crystal	system	theory	remark	net spin moment (charge state -2) [μB]
N_O accompanied by added F near the interface of an a-SiO2 layer on a-InGaZnO4 (model #2)	within non-crystalline InGaZnO4, 3.5 Å from interface no. 1	HSE	one site in one model	0.00